First-principles data

InGaZnO₄ quenched into the amorphous state at 270 K ps⁻¹, O atom (bonded to 1 In and 3 Zn; 3.91 Å from the defect) at an O vacancy holding one H (charge +1; as H on metal; the missing O was bonded to 2 In and 2 Zn; nearest metals Zn at 2.0 Å, Zn at 2.0 Å, In at 2.1 Å, Zn at 3.2 Å and Ga at 3.3 Å) by LAK on r2SCAN geometries (remark: such values missed their lab check; a learned potential made the glass; includes a lasting rearrangement of the glass) -> C_Q(¹⁷O) 2.92 MHz